First-principles data

Crystal & Symmetry & Method & Result \\
\hline
Mg$_{3}$ScLa$_{2}$ & P4/mmm, no. 123 & r²SCAN & Bader volume averaged over La sites 32.7 Å³; Bader volume averaged over Sc sites 19.8 Å³; Bader volume averaged over Mg sites 28.8 Å³ \\
Al$_{2}$CuLa & Cmcm, no. 63 & r²SCAN & Bader volume averaged over La sites 23.4 Å³; Bader volume averaged over Cu sites 24.8 Å³; Bader volume averaged over Al sites 18.0 Å³ \\
InCu$_{2}$Ho$_{2}$ & P4/mbm, no. 127 & r²SCAN & Bader volume averaged over Ho sites 17.1 Å³; Bader volume averaged over Cu sites 20.2 Å³; Bader volume averaged over In sites 28.0 Å³ \\
Co$_{3}$Si & Pnma, no. 62 & r²SCAN & Bader volume averaged over Co sites 10.6 Å³; Bader volume averaged over Si sites 10.4 Å³ \\
Ce3Ni6Si2 & Im-3m & r²SCAN & Bader volume averaged over Ce sites 19.7 Å³; Bader volume averaged over Ni sites 12.8 Å³; Bader volume averaged over Si sites 16.2 Å³ \\
BiSn$_{2}$Sb$_{2}$ & R$\bar{3}$m, no. 166 & r2SCAN+rVV10 & Bader volume averaged over Sn sites 27.4 Å³; Bader volume averaged over Bi sites 30.2 Å³; Bader volume averaged over Sb sites 31.7 Å³ \\
In$_{3}$ZnNi$_{12}$ & P4/mmm, no. 123 & r²SCAN & Bader volume averaged over Ni sites 11.9 Å³; Bader volume averaged over Zn sites 10.6 Å³; Bader volume averaged over In sites 14.0 Å³ \\
Pt2AgAu & P4mm & r²SCAN & Bader volume averaged over Pt sites 16.4 Å³; Bader volume averaged over Ag sites 15.0 Å³; Bader volume averaged over Au sites 17.2 Å³ \\
C$_{14}$H$_{12}$BrNO$_{2}$ & Pc, no. 7 & r2SCAN+rVV10 & Bader volume averaged over C sites 9.9 Å³; Bader volume averaged over H sites 6.0 Å³; Bader volume averaged over O sites 15.8 Å³; Bader volume averaged over N sites 14.2 Å³; Bader volume averaged over Br sites 36.4 Å³ \\
AgScSe$_{2}$O$_{8}$ & C2/m, no. 12 & r²SCAN & Bader volume averaged over Ag sites 19.9 Å³; Bader volume averaged over Sc sites 8.4 Å³; Bader volume averaged over Se sites 8.4 Å³; Bader volume averaged over O sites 16.0 Å³ \\
Au$_{13}$Pt$_{2}$ & P$\bar{1}$, no. 2 & r²SCAN & Bader volume averaged over Pt sites 17.3 Å³; Bader volume averaged over Au sites 17.2 Å³ \\
SmNd$_{2}$Li$_{3}$Te$_{6}$ & C2/m, no. 12 & r2SCAN+rVV10 & Bader volume averaged over Li sites 4.3 Å³; Bader volume averaged over Nd sites 21.1 Å³; Bader volume averaged over Sm sites 19.8 Å³; Bader volume averaged over Te sites 47.3 Å³ \\